Calculations on vacancy-mediated migration of Rh in titanium disilicide [Fddd] (starting from Rh_Si + V_Si, lowest-energy pair with Rh moved to the Ti site, axes a < b < c) with RPBE on r2SCAN geometries (remark: not checked against measurements; the host rearranges differently round the pair and the lone vacancy) yield an impurity–vacancy binding energy (positive if attractive) of 1.13 eV.